First-principles data

Q: What does PBEsol on HSE06 geometries give for the Ge–F complex ($\mathrm{Ge_{Al}}$–$\mathrm{F_{O}}$) in alpha-Al$_{2}$O$_{3}$ (#167) (+1 charge state, S = 1/2, symmetry close to C1) (remark: this charge is never the stable one)?
A: The net spin on all the Al atoms is 0.02 electrons, the net spin on all the F atoms is 0.09 electrons, the net spin on all the Ge atoms is 0.41 electrons and the net spin on all the O atoms is 0.48 electrons.

Q: What does PBEsol on HSE06 geometries give for B on Al's site next to Li on Al's site in wurtzite AlN (P63mc) (charge 0, spin 1, about C1 symmetry)?
A: The net spin on all the Al atoms is 0.04 electrons, the net spin on all the B atoms is -0.01 electrons, the net spin on all the Li atoms is 0.06 electrons and the net spin on all the N atoms is 1.91 electrons.

Task: estimate the r2SCAN on HSE06 geometries result for Al on Si's site next to Ti on Hf's site in HfSiO4 (I41/amd) (charge +1, spin 1, about C1 symmetry).
Answer: net spin on all the Al atoms -0.01 electrons, net spin on all the Hf atoms -0.03 electrons, net spin on all the O atoms 2.08 electrons, net spin on all the Si atoms -0.01 electrons and net spin on all the Ti atoms -0.03 electrons

Q: What does r2SCAN on HSE06 geometries give for the B–Al complex ($\mathrm{B_{Si}}$–$\mathrm{Al_{Si}}$) in beta-Si$_{3}$N$_{4}$ (#176) (q = -1, S = 1/2, approximate Cs symmetry)?
A: The net spin on all the Al atoms is 0.00 electrons, the net spin on all the B atoms is -0.01 electrons, the net spin on all the N atoms is 1.01 electrons and the net spin on all the Si atoms is 0.01 electrons.